Within LAK on r2SCAN geometries, the metal atom (of those within 4 Å) whose 1s level changes most at interstitial H (charge +1) in a-In–Ga–Zn–O with cation ratio In:Ga:Zn = 3:2:1 (remark: such values missed their lab check, which had only other elements; a learned potential made the glass; some sites include a lasting rearrangement of the glass) is found to have a size of the quadrupole coupling C_Q of ¹¹⁵In (mean over 12 sites where that is In) of 254 MHz, a size of the quadrupole coupling C_Q of ¹¹⁵In (lowest of 12 sites where that is In) of 106 MHz, a size of the quadrupole coupling C_Q of ¹¹⁵In (highest of 12 sites where that is In) of 403 MHz and a scatter (1σ) of the size of the quadrupole coupling C_Q of ¹¹⁵In (over 12 sites where that is In) of 93 MHz. Within r²SCAN, a regular Si-N bond near the interface of Si3N4 on Si(001) (0.5 Å into the Si from interface 1, total charge 0, reaction: among the atoms of Si-N + HF, a step that breaks F-H and forms Si-F and N-H) (remark: one path at one site in one model; a more direct path may be much lower; only H's modes are counted, with one too many at the saddle; not checked against measurements) is found to have a zero-point correction to the forward barrier (with hydrogen) of -0.047 eV, a zero-point correction to the forward barrier (with deuterium) of -0.033 eV, a zero-point correction to the reverse barrier (with hydrogen) of -0.089 eV, a zero-point correction to the reverse barrier (with deuterium) of -0.063 eV, a zero-point correction to the reaction energy (with hydrogen) of 0.043 eV and a zero-point correction to the reaction energy (with deuterium) of 0.030 eV. Cu on Zn's site at the threading edge (a-type) dislocation in ZnO (P63mc) (Burgers vector 1/3⟨11-20⟩, line along [0001], glide plane (1-100), core structure: 8 ring, one defect per 10.4 Å of line) was studied in r²SCAN (remark: this method missed its lab check in Si), where its binding energy to the dislocation (positive if they attract, charge 0) equals 0.87 eV. gaseous MoO2(NEtMe) (name: (ethylmethylamido)dioxomolybdenum) was studied in G0W0@ωB97X-D3(BJ)//ωB97X-D3(BJ) (remark: not checked against measurements), where its binding energy of occupied level 19 (counted from the highest, with levels of like energy grouped) equals 22.2 eV, its binding energy of occupied level 20 (counted from the highest, with levels of like energy grouped) equals 24.8 eV, its binding energy of occupied level 21 (counted from the highest, with levels of like energy grouped) equals 26.9 eV, its binding energy of occupied level 22 (counted from the highest, with levels of like energy grouped) equals 27.6 eV and its binding energy of occupied level 23 (counted from the highest, with levels of like energy grouped) equals 28.4 eV.